Calculated properties

DFT (LDA) gives TiMoN2 (space group P63/mmc) (+1% equibiaxial strain in (0001)) a D(E) averaged from about 0.2 eV below to about 0.2 eV above EF of 0.427 states/eV per atom, a strain energy of 4.137 meV atom⁻¹ and an average in-plane normal stress (+ tensile, − compressive) of 6.926 GPa.
RPBE predicts that monoclinic aluminum niobate (+0.5% [100] uniaxial strain) (remark: doubtful) has an electron effective mass of 1.43 m0.